Calculated properties

compound & symmetry & case & method & result \\
\hline
m-Li$_2$ZrO$_3$ & - & - & r2SCAN (on a learned potential's structures, which DFT didn't relax again where its forces were small, with any size correction from that potential's own relaxations) & migration barrier for interstitial Cu along the easiest path 0.206 eV \\
Pd$_6$CuSn$_2$ & P4$_2$/mnm & (301) face & r2SCAN meta-GGA & work function 4.8 eV \\
olivine-type Mg$_2$SiSe$_4$ & - & - & r2SCAN+rVV10 & binding energy of a hydrogen-like donor 83.0 meV; orbital radius of a hydrogen-like donor 8.7 Å; static permittivity that screens a point charge 9.8 \\
Sr2GeN2 & P42/mbc & - & r2SCAN meta-GGA & magnetic moment 0.0 μB per atom \\
NaCaAsO$_4$ & Pnma & - & HSE06 hybrid DFT & calculated least direct gap 5.71 eV \\
Hf$_3$GeO$_8$ & I$\bar{4}$2m & element: O & GIPAW in r2SCAN-L, on the structure from r2SCAN & mean shift of ¹⁷O 254 ppm; largest span of ¹⁷O's shielding 108 ppm \\
chalcopyrite-type ZnSiP$_2$ & - & - & the study of doping limits (r2SCAN, against HSE06's band edges) & p-type doping limit above the valence-band top -0.06 eV; n-type doping limit below the conduction-band bottom -0.053 eV \\
Mg$_2$Al$_2$Se$_3$S$_2$ & P$\bar{3}$m1 & (0001) face & r2SCAN+rVV10 & semilocal electron affinity 3.09 eV; semilocal ionisation energy 5.07 eV \\
Co$_{14}$Cu & P4$_2$/mnm & - & r2SCAN meta-GGA & shear modulus 68 GPa; Young's modulus 185 GPa \\
CrN2 & P63/mmc & interstitial Co & r2SCAN meta-GGA & binding energy of one added Co atom -6.57 eV; volume that one added Co atom takes up 15.6 Å³; change of the cell's net moment with one Co atom added 1 μB \\
In$_3$Te$_2$ & P$\bar{3}$m1 & - & r2SCAN meta-GGA & magnetic moment 0.0 μB per atom \\
CaPo & Fm$\bar{3}$m & - & r2SCAN+rVV10 & shear modulus 24 GPa; Young's modulus 59 GPa \\
Pt$_2$HfSi & Cmcm & - & r2SCAN meta-GGA & density 15.59 g/cm³; energy above competing phases 12 meV/atom; cohesive energy 6.69 eV/atom; states at Fermi level 0.34 per eV per atom \\
ordered RhIn$_{0.75}$Ga$_{0.25}$ & P4/mmm & (103) face & r2SCAN meta-GGA & work function 4.6 eV \\
Gd$_3$Co$_4$Ge$_4$ & I$\bar{4}$3m & - & r2SCAN meta-GGA & bulk modulus 112 GPa \\
ThCu$_2$Al$_5$ & Immm & - & r2SCAN meta-GGA & density 6.01 g/cm³; energy above competing phases 8 meV/atom; cohesive energy 4.33 eV/atom; states at Fermi level 0.33 per eV per atom \\
Mn$_2$Ni & Pnma & - & r2SCAN+rVV10 & formation energy -0.2 eV per atom \\
TiV$_3$O$_9$ & Cc & element: V & PBEsol+U+V & mean U by linear response 7.11 eV; mean V to the ligands by linear response 1.85 eV; d share of the valence-band top by PBEsol+U+V 44 % \\
Sr23MgHf4O32 & Cmmm & - & r2SCAN meta-GGA & bulk modulus 94 GPa \\
Sr$_4$LaFe$_4$CrO$_{15}$ & Cm & - & r2SCAN meta-GGA & volume 11 Å³ per atom \\
CsRbSe & P4/nmm & - & r2SCAN+rVV10 & volume 41 Å³ per atom \\
Cs24Pr7LuO24 & Cm & (31-2) surface & r2SCAN meta-GGA & surface energy 0.2 J/m² \\
Cs$_3$As$_2$Cl$_9$ & Pnma & - & r2SCAN+rVV10 & binding energy of a hydrogen-like donor 61.98 meV; orbital radius of a hydrogen-like donor 8.0 Å; static permittivity that screens a point charge 16.0 \\
Y$_3$AlO$_6$ & Cmc2$_1$ & - & DD-RSH-CAM & calculated band gap by DD-RSH-CAM 7.54 eV \\